{"compound": "rutile titanium dioxide", "space_group": "P42/mnm", "system": "Ti-site W (W_Ti), charge +1, spin 1/2, about D2h symmetry, nucleus: Ti with 6 O at 1.94 to 2.00 Å, 3.6 Å from the atom with the most spin, mean of 4 alike", "method": "HSE06", "remark": "not checked against measurements", "C_Q(⁴⁷Ti) [MHz]": -17.6, "asymmetry parameter of the electric-field-gradient (EFG) tensor": 0.21}